{"compound": "orthorhombic Ba2Cu2O5V", "space_group": "Cmmm, #65", "method": "PBE+U", "net magnetic moment μ [Bohr magnetons per atom]": 0.16}
{"compound": "monoclinic AlAs6Ga5", "space_group": "Cm, #8", "method": "MACE-MPA-0+D3(BJ) (machine-learned potential)", "ΔHf [eV per atom]": -0.34}
{"compound": "FeGa2S4", "system": "2D slab, under an in-plane biaxial strain of +1.5%", "method": "PBE", "near-Fermi-level density of states (DOS, window half-width ≈ 0.2 eV) [states/eV per atom]": 0.464, "spin polarisation in the vicinity of the Fermi level [%]": -75.37, "maximum local spin moment [μB]": 3.396}
{"compound": "cubic perovskite O3SnSr", "method": "PBE", "remark": "without LO-TO splitting", "maximum zone-center phonon frequency (no LO-TO splitting) [1/cm]": 653}
{"compound": "tetragonal AlGaIn2Mn2", "space_group": "P4mm, #99", "method": "r2SCAN", "remark": "not the ground state", "near-Fermi-level density of states (DOS, window half-width ≈ 0.2 eV) [states/eV per atom]": 0.422, "spin polarisation in the vicinity of the Fermi level [%]": -25.03, "maximum local spin moment [μB]": 3.570}
{"compound": "orthorhombic GaInO4Zn", "space_group": "Imma, #74", "method": "MACE-MPA-0 (machine-learned potential)", "ΔHf [eV per atom]": -1.77}
{"compound": "KO4I", "space_group": "I41/a", "method": "revPBE", "remark": "doubtful: it includes the strain energy of another functional's geometry", "ΔHf [eV per atom]": -0.45, "experiment": "formation enthalpy = -467.2 kJ/mol, or -0.807 eV/atom (298 K)"}
{"compound": "rhombohedral As5Br4Ca10Cl", "space_group": "R-3m, #166", "method": "PBEsol", "calculated direct gap Eg,dir [eV]": 1.482}
{"compound": "hcp Pd", "method": "r2SCAN", "remark": "without LO-TO splitting", "maximum zone-center phonon frequency (no LO-TO splitting) [1/cm]": 214}
{"compound": "rhombohedral CdCl2", "space_group": "R-3m, #166", "system": "ε_[1-100] = +0.75%, uniaxial", "method": "PET-OMat-S+D3(BJ) (machine-learned potential)", "energy relative to the unstrained structure [meV per atom]": 0.181, "σ (uniaxial, tension positive) [GPa]": 0.309}
{"compound": "trigonal HfN3TiW", "space_group": "P3m1, #156", "method": "PET-OMAD-S (machine-learned potential)", "VRH shear modulus G [GPa]": 97.98, "isotropic Young's modulus in the Voigt–Reuss–Hill (VRH) scheme [GPa]": 264.1, "single-crystal elastic constant C11 [GPa]": 395.2, "single-crystal elastic constant C12 [GPa]": 189.3, "single-crystal elastic constant C13 [GPa]": 270.8, "single-crystal elastic constant C33 [GPa]": 365.9}
{"compound": "rhombohedral AgCu3O2", "space_group": "R-3m, #166", "method": "PBE", "harmonic mean of the directional hole effective masses [m_e]": 0.571}
{"compound": "GaAlPBi", "space_group": "Pmm2", "method": "PBE", "lowest Γ-point phonon frequency excluding acoustic modes (imaginary reported as negative) [1/cm]": 58.38}
{"compound": "orthorhombic HfN4Ti2Zr", "space_group": "Pmmm, #47", "system": "(010)-plane biaxial strain: +0.8%", "method": "PBEsol", "lowest Γ-point phonon frequency excluding acoustic modes (imaginary reported as negative) [1/cm]": 100.1}
{"compound": "trigonal CdS3SeZn3", "space_group": "P3m1, #156", "system": "(0001)-plane biaxial strain: +3%", "method": "PBEsol", "lowest Γ-point phonon frequency excluding acoustic modes (imaginary reported as negative) [1/cm]": 40.62}
{"compound": "orthorhombic P2W", "method": "TPSS", "remark": "doubtful: it includes the strain energy of another functional's geometry", "total energy with respect to the C2/m structure [meV per atom]": -13.71}